According to SevenNet-0 (machine-learned potential), K2AgF3 (P-3m1) has a V/N of 18.5 Å³ per atom.

According to MACE-MPA-0 (machine-learned potential), NbCo₆Ge₆ (P6/mmm, no. 191) has a C44 of 60.83 GPa.